Calculated properties

crystal; symmetry; functional; result
tetragonal OsO2; P4_2/mnm, tetragonal; r²SCAN; "spectral width of the transparent region above the lowest plasmon frequency 0.77 eV; hyperbolic bandwidth 0.00 eV; CIELAB chroma C*ab 73; CIELAB L* 86; red–green coordinate a* -12; CIELAB b* 72"
orthorhombic NaCaTa2O6; Cmmm, orthorhombic; r2SCAN+rVV10; "spectral width of the transparent region above the lowest plasmon frequency 2.86 eV; hyperbolic bandwidth 0.34 eV; CIELAB chroma C*ab 40; CIELAB L* 36; red–green coordinate a* 36; CIELAB b* 16"
orthorhombic KTaNbO5; Amm2, orthorhombic; r2SCAN+rVV10; "spectral width of the transparent region above the lowest plasmon frequency 1.90 eV; hyperbolic bandwidth 0.70 eV; CIELAB chroma C*ab 30; CIELAB L* 43; red–green coordinate a* 27; CIELAB b* 13"
tetragonal BaPoI; P4/nmm, tetragonal; r2SCAN+rVV10; "spectral width of the transparent region above the lowest plasmon frequency 1.03 eV; hyperbolic bandwidth 2.03 eV; CIELAB chroma C*ab 58; CIELAB L* 73; red–green coordinate a* 8; CIELAB b* 58"
cubic SrOsO3; Pm-3m, cubic; r²SCAN; "spectral width of the transparent region above the lowest plasmon frequency 1.97 eV; hyperbolic bandwidth 0.63 eV; CIELAB chroma C*ab 40; CIELAB L* 59; red–green coordinate a* -7; CIELAB b* 39"
monoclinic KTa2S4; P2/m, monoclinic; r2SCAN+rVV10; "spectral width of the transparent region above the lowest plasmon frequency 0.00 eV; hyperbolic bandwidth 1.53 eV; CIELAB chroma C*ab 34; CIELAB L* 66; red–green coordinate a* 3; CIELAB b* 34"
monoclinic Na3Cu4S4; P2/m, monoclinic; r2SCAN+rVV10; "spectral width of the transparent region above the lowest plasmon frequency 0.00 eV; hyperbolic bandwidth 1.23 eV; CIELAB chroma C*ab 5; CIELAB L* 49; red–green coordinate a* -2; CIELAB b* -4"
hexagonal Cs4PtAu3; P-6m2, hexagonal; r2SCAN+rVV10; "spectral width of the transparent region above the lowest plasmon frequency 0.00 eV; hyperbolic bandwidth 1.80 eV; CIELAB chroma C*ab 10; CIELAB L* 63; red–green coordinate a* 2; CIELAB b* 9"
trigonal KIn2S3; P-3m1, trigonal; r2SCAN+rVV10; "spectral width of the transparent region above the lowest plasmon frequency 1.18 eV; hyperbolic bandwidth 1.12 eV; CIELAB chroma C*ab 7; CIELAB L* 49; red–green coordinate a* -5; CIELAB b* -4"
cubic LiRuAl2; Fm-3m, cubic; r²SCAN; "spectral width of the transparent region above the lowest plasmon frequency 0.00 eV; hyperbolic bandwidth 0.00 eV; CIELAB chroma C*ab 3; CIELAB L* 83; red–green coordinate a* 1; CIELAB b* -3"
rhombohedral YZrN2; R-3m, rhombohedral; r²SCAN; "spectral width of the transparent region above the lowest plasmon frequency 0.46 eV; hyperbolic bandwidth 0.00 eV; CIELAB chroma C*ab 76; CIELAB L* 77; red–green coordinate a* 21; CIELAB b* 73"
hexagonal HfBr3; P6_3/mcm, hexagonal; r²SCAN; "spectral width of the transparent region above the lowest plasmon frequency 2.44 eV; hyperbolic bandwidth 1.81 eV; CIELAB chroma C*ab 31; CIELAB L* 48; red–green coordinate a* 26; CIELAB b* 16"
cubic ordered Sr0.5Ca0.5Hg; Fm-3m, cubic; r²SCAN; "spectral width of the transparent region above the lowest plasmon frequency 0.00 eV; hyperbolic bandwidth 0.00 eV; CIELAB chroma C*ab 8; CIELAB L* 84; red–green coordinate a* 6; CIELAB b* 6"
orthorhombic Y8B9F8; Amm2, orthorhombic; r2SCAN+rVV10; "spectral width of the transparent region above the lowest plasmon frequency 0.00 eV; hyperbolic bandwidth 1.56 eV; CIELAB chroma C*ab 10; CIELAB L* 60; red–green coordinate a* -10; CIELAB b* -1"
Ca2YS3; C2/m; r²SCAN; "spectral width of the transparent region above the lowest plasmon frequency 2.13 eV; hyperbolic bandwidth 0.00 eV; CIELAB chroma C*ab 23; CIELAB L* 23; red–green coordinate a* 11; CIELAB b* -20"
orthorhombic Zn2F5; Cmmm, orthorhombic; r2SCAN+rVV10; "spectral width of the transparent region above the lowest plasmon frequency 10.60 eV; hyperbolic bandwidth 1.08 eV; CIELAB chroma C*ab 13; CIELAB L* 71; red–green coordinate a* 3; CIELAB b* 13"
hexagonal BaCuGe; P6_3/mmc, hexagonal; r²SCAN; "spectral width of the transparent region above the lowest plasmon frequency 0.00 eV; hyperbolic bandwidth 0.18 eV; CIELAB chroma C*ab 34; CIELAB L* 80; red–green coordinate a* -7; CIELAB b* 33"
Li3Mg4Ge4; P-43m; r²SCAN; "spectral width of the transparent region above the lowest plasmon frequency 0.00 eV; hyperbolic bandwidth 0.00 eV; CIELAB chroma C*ab 64; CIELAB L* 77; red–green coordinate a* 6; CIELAB b* 63"
tetragonal Ta2N3; P-4m2, tetragonal; r²SCAN; "spectral width of the transparent region above the lowest plasmon frequency 0.20 eV; hyperbolic bandwidth 0.71 eV; CIELAB chroma C*ab 4; CIELAB L* 63; red–green coordinate a* -1; CIELAB b* -4"
O3-NaTiS2; -; r²SCAN; "spectral width of the transparent region above the lowest plasmon frequency 0.82 eV; hyperbolic bandwidth 0.45 eV; CIELAB chroma C*ab 9; CIELAB L* 52; red–green coordinate a* -3; CIELAB b* -8"
YZrSe2; R-3m; r²SCAN; "spectral width of the transparent region above the lowest plasmon frequency 0.00 eV; hyperbolic bandwidth 0.00 eV; CIELAB chroma C*ab 17; CIELAB L* 86; red–green coordinate a* 0.00; CIELAB b* 17"
Sr3N; P63/mcm; r²SCAN; "spectral width of the transparent region above the lowest plasmon frequency 0.00 eV; hyperbolic bandwidth 0.00 eV; CIELAB chroma C*ab 10; CIELAB L* 50; red–green coordinate a* 10; CIELAB b* 0.00"
tetragonal Ba2SbF2; I4/mmm, tetragonal; r2SCAN+rVV10; "spectral width of the transparent region above the lowest plasmon frequency 1.52 eV; hyperbolic bandwidth 1.77 eV; CIELAB chroma C*ab 52; CIELAB L* 50; red–green coordinate a* 47; CIELAB b* 23"
tetragonal KZn2Bi2; I4/mmm, tetragonal; r2SCAN+rVV10; "spectral width of the transparent region above the lowest plasmon frequency 0.00 eV; hyperbolic bandwidth 1.26 eV; CIELAB chroma C*ab 18; CIELAB L* 59; red–green coordinate a* -2; CIELAB b* -18"
tetragonal BaGeSiF; P4/nmm, tetragonal; r2SCAN+rVV10; "spectral width of the transparent region above the lowest plasmon frequency 0.00 eV; hyperbolic bandwidth 0.70 eV; CIELAB chroma C*ab 12; CIELAB L* 68; red–green coordinate a* 4; CIELAB b* 11"
hexagonal SrHg3; P6_3/mmc, hexagonal; r²SCAN; "spectral width of the transparent region above the lowest plasmon frequency 0.00 eV; hyperbolic bandwidth 0.00 eV; CIELAB L* 77"
K2Sr2Pt; R-3m; r2SCAN+rVV10; "spectral width of the transparent region above the lowest plasmon frequency 0.00 eV; hyperbolic bandwidth 0.00 eV; CIELAB chroma C*ab 26; CIELAB L* 75; red–green coordinate a* 0.00; CIELAB b* 26"
L12 YPd3; -; r²SCAN; "spectral width of the transparent region above the lowest plasmon frequency 0.00 eV; hyperbolic bandwidth 0.00 eV; CIELAB chroma C*ab 10; CIELAB L* 75; red–green coordinate a* 0.00; CIELAB b* -10"
rhombohedral NaLi3N; R3m, rhombohedral; r2SCAN+rVV10; "spectral width of the transparent region above the lowest plasmon frequency 0.36 eV; hyperbolic bandwidth 0.97 eV; CIELAB chroma C*ab 2; CIELAB L* 73; red–green coordinate a* 0.00; CIELAB b* -2"
orthorhombic SrTe3; Cmcm, orthorhombic; r2SCAN+rVV10; "spectral width of the transparent region above the lowest plasmon frequency 0.28 eV; hyperbolic bandwidth 1.25 eV; CIELAB chroma C*ab 2; CIELAB L* 85; red–green coordinate a* 1; CIELAB b* 1"
orthorhombic YTeSe; Cmcm, orthorhombic; r2SCAN+rVV10; "spectral width of the transparent region above the lowest plasmon frequency 0.00 eV; hyperbolic bandwidth 1.80 eV; CIELAB chroma C*ab 11; CIELAB L* 63; red–green coordinate a* 10; CIELAB b* 5"
tetragonal Cs4Te2Cl3; P4/mmm, tetragonal; r2SCAN+rVV10; "spectral width of the transparent region above the lowest plasmon frequency 1.48 eV; hyperbolic bandwidth 2.41 eV; CIELAB chroma C*ab 32; CIELAB L* 81; red–green coordinate a* -9; CIELAB b* 30"